Simulation summary

Formula	Symmetry	System	Functional	Heat of formation [eV/atom]
W4S5Se3	Pm	Pm order with 46% unlike pairs	PBE+D3(BJ)	-0.81